Calculated properties

perovskite SrTiO3 with 1 Ga and 1 Nb both substituting for Ti per 4 formula units, space group P4, fully optimized lattice, most stable atomic arrangement found by r2SCAN+rVV10 (remark: not checked against measurements) => fraction of O character at the top of the valence band 0.97, fractional contribution of titanium to the conduction band edge 0.57, fractional contribution of niobium to the conduction band edge 0.39
cubic Ti2Rh6B (Fm-3m, No. 225), r2SCAN-relaxed structure by PBEsol + Boltzmann transport with a constant mean free path (remark: the same calculation in r2SCAN missed its lab check) => low-field ordinary Hall constant at 295 K (positive if hole-like) 0.191 ×10⁻¹⁰ m³/C
CH3C(CH3)C(CH3)CH3 adsorbate on Ru/Si-terminated RuSi(110) in the CsCl structure by r2SCAN+rVV10//rev-vdW-DF2 (remark: the same calculation in rev-vdW-DF2 missed its lab check on binding energies) => G_ads (harmonic), 10 Pa, 200 °C 0.57 eV, G_ads (harmonic), 10 Pa, 300 °C 0.87 eV, G_ads (harmonic), 10 Pa, 400 °C 1.17 eV
gas-phase reaction [Be(OtBu)2]2 → 2 Be(OtBu)2 by a collision-limit estimate on PBE0-D3(BJ) (remark: not checked against measurements) => log₁₀ of the upper-bound high-pressure-limit rate coefficient in s⁻¹ at 200 °C -3.5, log₁₀ of the upper-bound high-pressure-limit rate coefficient in s⁻¹ at 300 °C 1.0, log₁₀ of the upper-bound high-pressure-limit rate coefficient in s⁻¹ at 400 °C 4.1